Computed values

Sr2La2O5 (001) (No. 64) (13.6 Å film) was studied in SOGGA (remark: doubtful: it includes the strain energy of another functional's geometry), where its surface energy equals 1.3 J/m^2.
Within DFT-HSE06, the (100) surface of AgInS2 (Pmn21) (8.2 Å film) (remark: doubtful: it includes the strain energy of another functional's geometry) is found to have a surface energy of 0.3 J/m^2.
The (001) surface of Sr2Ag (C2/m) (15.0 Å film) was studied in DFT-HSE06 (remark: doubtful: it includes the strain energy of another functional's geometry), where its surface energy equals 0.4 J/m^2.
Within DFT-r2SCAN, Mg3Y3Zn2Al (10-10) (No. 189) (6.6 Å film) is found to have a surface energy of 1.3 J/m^2.
Within BEEF-vdW, SrCuBiSe3 (010) (No. 11) (8.2 Å film) (remark: doubtful: it includes the strain energy of another functional's geometry) is found to have a surface energy of 0.5 J/m^2.
Within DFT-HSE06, the (101) surface of Hg2SiS4 (I-42m) (10.1 Å film) is found to have a surface energy of 0.1 J/m^2.
pyrite-type SiN2 (110) (9.4 Å film) was studied in rSCAN (remark: doubtful: it includes the strain energy of another functional's geometry), where its surface energy equals 4.7 J/m^2.
CeTeCl (001) (No. 129) (8.1 Å film) was studied in DFT-r2SCAN, where its surface energy equals 0.4 J/m^2.
Within PET-MAD-S 1.6 (machine-learned potential), Nb2PtGa3 (10-10) (No. 194) (13.4 Å film) is found to have a surface energy of 1.7 J/m^2.
Within DFT-PBEsol, Pd3Ni7 (100) (No. 12) (12.7 Å film) is found to have a surface energy of 2.3 J/m^2.
Within DFT-HSE06, the (11-20) surface of CdAl4As4Se (R3m) (4.0 Å film) is found to have a surface energy of 0.5 J/m^2.
BiTaO4 (010) (No. 8) (3.9 Å film) was studied in DFT-r2SCAN, where its surface energy equals 0.6 J/m^2.